Simulation summary

[r²SCAN] ScMgPd4Ga2 [P4/mmm]: intensity reflection coefficient at 450 nm = 38 %, intensity reflection coefficient at 550 nm = 42 %, intensity reflection coefficient at 633 nm = 45 %, intensity reflection coefficient at 650 nm = 46 %
[r²SCAN] Y2IrB6 [Pbam]: intensity reflection coefficient at 450 nm = 40 %, intensity reflection coefficient at 550 nm = 42 %, intensity reflection coefficient at 633 nm = 43 %, intensity reflection coefficient at 650 nm = 43 %